When BaCrV2O8 (P-3m1, trigonal) is calculated with r2SCAN+U shifted to the HSE06 gap, the theoretical energy difference ΔE (absorption onset minus band gap) is 0.61 eV, the direct-transition absorption onset at α = 10 × 10⁴ cm⁻¹ is 3.01 eV, the α at 589 nm (direct transitions only) is 0.00 per μm and the limiting efficiency of a 0.5-micrometre-thick solar cell based on the direct absorption spectrum is 9.2 %.